According to DFT-PBEsol, orthorhombic TaNbBi2 (#25) (-2% (010) biaxial strain) (remark: doubtful: it relaxed to a cell whose proportions differ from the given one's by over 8%) has an energy relative to the unstrained cell of 6.759 meV/atom and a mean in-plane stress, positive in tension of -2.258 GPa.
At the PBEsol+DMFT level, χ-WCo3 (-3% uniaxial deformation along [0001], cell otherwise fixed) shows a largest lasting moment of a d shell in the paramagnet of 0.203 μB, a largest instantaneous moment of a d shell of 1.447 μB and a mass enhancement of the quasiparticles of 1.476.